First-principles data

LDA run on Ge₂SbBiSe₅, free-standing 2D crystal, parallel-stacked bilayer, Se on top of Se (remark: doubtful) finished: valence band maximum below the vacuum level = 5.52 eV
PBE+D3(BJ) run on ordered Cd₀.₂₅Mg₀.₇₅Se₀.₅S₀.₅ (Cm), superlattice with 1/1 periodicity (remark: doubtful: it includes the strain energy of another functional's geometry) finished: E_f = -1.17 eV per atom
r²SCAN run on Nb₂W₄IrPt (Pm) finished: average distance between W and its 14 nearest neighbours = 2.933 angstrom
GGA-PBEsol run on Pt₂NiPdGe₂Si₂ (Pm), superlattice with 1/1 periodicity finished: cell volume per atom = 14.8 Å³ per atom
r²SCAN run on ordered In₀.₂₅Ga₀.₇₅As (Pmm2) finished: cell volume per atom = 24.1 Å³ per atom
r²SCAN run on ordered ZnTe₀.₅S₀.₅ (P4̄m2) finished: computed E_g = 1.35 eV; vs experimental value: ZnTe0.5S0.5 (alloy): band gap 2.36 eV
MACE-MPA-0 (machine-learned potential) run on Cd2MnNiO4 (P3m1), 2 + 2 superlattice (remark: not the ground state) finished: cell volume per atom = 15.0 Å³ per atom
LDA run on InGaSe2, sheet, two layers, parallel, Se over In (remark: doubtful) finished: valence band maximum below the vacuum level = 5.96 eV